DFT results

With r²SCAN, we obtain for La$_2$Co$_2$Zn$_2$C (space group No. 12) a volume of 18.6 Å³ per atom.
With r²SCAN, we obtain for Sr2(CN2)BrCl (space group Cm) an occupation n_3p per Cl atom of 5.8 and a Cl 3p-band center vs. VBM (occupied states) of -2.16 eV.
Calculations on monoclinic Ag₂CeCs₂Te₄ (space group C2/m, #12) with r2SCAN+rVV10 yield an occupation n_5p per Cs atom of 6.0, a Cs 5p-band center vs. VBM (occupied states) of -8.85 eV, an occupation n_4d per Ag atom of 9.9, an Ag 4d-band center vs. VBM (occupied states) of -4.00 eV, an occupation n_5d per Ce atom of 2.2 and an occupation n_4f per Ce atom of 1.1.
Calculations on Y$_2$Ni$_4$GeP$_3$ (space group No. 99) with r²SCAN yield a calculated bandgap of 0.00 eV.
With r²SCAN, we obtain for Sr$_3$Ga$_2$Si (space group No. 62) an E$_{form}$ of -0.45 eV atom⁻¹.
Calculations on C$_6$H$_{10}$NNaO$_9$S (space group No. 2) with r2SCAN+rVV10 shifted to the HSE06 gap yield a direct absorption onset at α = 1 μm⁻¹ of 3.38 eV, a calculated absorption edge offset above E$_g$ of 0.03 eV, a direct absorption onset at α = 10 μm⁻¹ of 3.42 eV, a direct absorption coefficient at 589 nm of 0.00 per μm and a maximum theoretical PV efficiency for a 0.5-micrometer-thick absorber (direct absorption only) of 1.5 %.
With r2SCAN shifted to the HSE06 gap, we obtain for Na$_2$SrZnAs$_2$ (space group No. 26) a n (E ∥ a, λ = 589 nm) of 3.73, a refractive index at 589 nm for light polarized along b of 3.41 and a refractive index along the c axis at 589 nm of 3.43.
With r²SCAN, we obtain for AgIn5O8 (space group F-43m) an interband contribution to ε$_2$ at 3 eV of 1.0 and an interband contribution to ε$_2$ at 5 eV of 1.9.
Calculations on Mg$_2$Rh$_4$InSn (space group No. 123) with r²SCAN yield an interband contribution to ε$_2$ at 3 eV of 11 and an interband contribution to ε$_2$ at 5 eV of 6.9.
Calculations on C12H18Br2 (space group P21/c) with r2SCAN+rVV10 yield an electron effective mass at 20° from the normal to the ab plane of 0.73 m0, a m$_e$* at 20° from a of 2.8 m0 and an electron effective mass along the b axis of 13 m0.
With r²SCAN, we obtain for SrY$_2$GeN$_4$ (space group No. 63) a density-of-states mass of conduction electrons of 0.52 m0, a N$_C$ (300 K) of 9.5e+18 per cm³, an energy offset of the second conduction band from the first of 0.21 eV, a hole effective mass m$_h$* of 1.2 m0, a density-of-states mass m$_d$* for holes of 1.8 m0 and a N$_V$ (300 K) of 6.2e+19 per cm³.
Calculations on Sc$_2$RhAu (space group No. 123) with r²SCAN yield a K$_0$ of 131 GPa.
With r2SCAN+rVV10, we obtain for LaBi$_3$S$_6$ (space group No. 11) a density-of-states mass of conduction electrons of 1.6 m0, a N$_C$ (300 K) of 4.9e+19 per cm³, an energy offset of the second conduction band from the first of 0.26 eV, a hole effective mass m$_h$* of 1.3 m0, a density-of-states mass m$_d$* for holes of 1.9 m0 and a N$_V$ (300 K) of 6.7e+19 per cm³.
With r²SCAN, we obtain for YNiAl$_{11}$ (space group No. 12) a G-modulus of 36.4 GPa, a Young's modulus E of 96.8 GPa, a Poisson coefficient of 0.33, a ρ of 3.45 g cm⁻³, a hydrostatic bulk modulus of 92.7 GPa and a universal anisotropy index A^U of 0.61.
With r²SCAN, we obtain for NbCo$_9$Al$_2$ (space group No. 123) a ħω_p of 3.87 eV, a v$_F$,rms of 3.35 ×10⁵ m/s, a ρλ of 12.2 ×10⁻¹⁶ Ω m², a ħω_p,min of 2.15 eV, a largest principal value of ω$_p$ of 4.49 eV and an electrical resistivity times electron mean free path (ρ·λ) for transport along the best axis of 9.43 ×10⁻¹⁶ Ω m².
Calculations on CaRuIr$_2$Ga$_4$ (space group No. 166) with r²SCAN yield a CIE 1976 lightness of 76, a CIE 1976 a* coordinate of -1, a b* of 1 and a chroma C* of 1.
Calculations on ordered LaMg$_{0.5}$Zn$_{1.5}$In$_2$ (space group No. 115) with r²SCAN yield a CIE 1976 lightness of 79, a CIE 1976 a* coordinate of 1, a b* of -1 and a chroma C* of 2.
Calculations on Sc$_2$Co$_2$Sn (space group No. 15) with r²SCAN yield a Sc-3d N(E$_F$) per eV per Sc atom of 0.41, a Co-3d N(E$_F$) per eV per Co atom of 0.44, a Sn-5s N(E$_F$) per eV per Sn atom of 0.014 and a Sn-5p N(E$_F$) per eV per Sn atom of 0.25.
Calculations on C$_{10}$H$_6$Br$_6$HgN$_2$ (space group No. 12) with r2SCAN+rVV10 yield a single-crystal elastic constant C44 of 1.7 GPa, a single-crystal elastic constant C55 of 5.4 GPa, a single-crystal elastic constant C66 of 7.7 GPa, a single-crystal elastic constant C15 of -1.8 GPa, a single-crystal elastic constant C25 of 0.9 GPa and a single-crystal elastic constant C35 of -1.6 GPa.
With r²SCAN, we obtain for Rb$_4$MgU$_3$O$_{12}$ (space group No. 229) an average electron effective mass of 50.00 m0.
With r²SCAN, we obtain for MgAgInGa (space group No. 160) an ε′(633 nm) of -6.0 and an imaginary permittivity ε″ at 633 nm of 33.
With r2SCAN+rVV10, we obtain for the 121Sb Mössbauer spectrum of CdSnSbP (space group No. 24) a Sb isomer shift δ (vs. InSb) of -0.14 mm/s, a nuclear quadrupole coupling constant of antimony of 11.16 mm/s, an antimony electric field gradient (V$_{zz}$) of -25.4 ×10²¹ V/m² and a Sb-site field-gradient asymmetry parameter of 0.72.
Calculations on AgInTeSe (space group No. 9) with r2SCAN+rVV10 yield a single-crystal elastic constant C44 of 19.3 GPa, a single-crystal elastic constant C55 of 19.0 GPa, a single-crystal elastic constant C66 of 8.1 GPa, a single-crystal elastic constant C15 of -1.1 GPa, a single-crystal elastic constant C25 of 1.0 GPa and a single-crystal elastic constant C35 of -0.5 GPa.
Calculations on Sr$_2$MgPt$_3$Sb$_4$ (space group No. 115) with r²SCAN yield a magnitude of C$_Q$(Mg) of 2.67 MHz and a highest Mg NQR frequency of 0.802 MHz.
Calculations on Ca2Pd3AuIn2 (space group P3m1) with r²SCAN (remark: metallic, and in good metals electrons carry most of the heat) yield a Pugh ratio (K/G) of 2.78, a speed of sound (longitudinal) of 3.76 km/s, a transverse sound velocity of 1.86 km/s, a Debye sound velocity v$_D$ of 2.08 km/s, a Debye characteristic temperature of 225 K and a κ$_{min}$ of 0.55 W m⁻¹ K⁻¹.
Calculations on Pd$_4$Ge (space group No. 65) with r²SCAN yield an occupation n_4d per Pd atom of 9.3, a normalized first moment of the occupied Pd 4d projected density of states about E$_F$ of -2.73 eV, an occupation n_4s per Ge atom of 1.4, a normalized first moment of the occupied Ge 4s projected density of states about E$_F$ of -9.55 eV, an occupation n_4p per Ge atom of 2.6 and a normalized first moment of the occupied Ge 4p projected density of states about E$_F$ of -4.31 eV.
With r²SCAN, we obtain for HfTi$_5$Ru$_6$ (space group No. 71) a calculated electronic band gap E$_g$ with SOC included of 0.00 eV.
With HSE, we obtain for Ag$_7$ZnF$_{12}$ (space group No. 148) a calculated E$_g$ (one spin channel) of 3.50 eV.
With HSE, we obtain for La2MgNiO6 (space group C2/m) a calculated bandgap of 2.67 eV.
Calculations on Mg4RhIrSn2 (space group P-6m2) with r²SCAN yield a ħω_p of 4.90 eV, a v$_F$,rms of 6.87 ×10⁵ m/s, a ρλ of 15.8 ×10⁻¹⁶ Ω m², a ħω_p,min of 2.41 eV, a largest principal value of ω$_p$ of 5.75 eV and an electrical resistivity times electron mean free path (ρ·λ) for transport along the best axis of 12.2 ×10⁻¹⁶ Ω m².
With r2SCAN+rVV10, we obtain for Te$_2$Se (space group No. 194) an interband contribution to ε$_2$ at 3 eV of 7.9 and an interband contribution to ε$_2$ at 5 eV of 2.3.
Calculations on Ag$_3$Ga (space group No. 44) with r²SCAN yield a single-crystal elastic constant C11 of 122 GPa, a single-crystal elastic constant C12 of 81.5 GPa, a single-crystal elastic constant C13 of 87.4 GPa, a single-crystal elastic constant C22 of 158 GPa, a single-crystal elastic constant C23 of 67.0 GPa and a single-crystal elastic constant C33 of 132 GPa.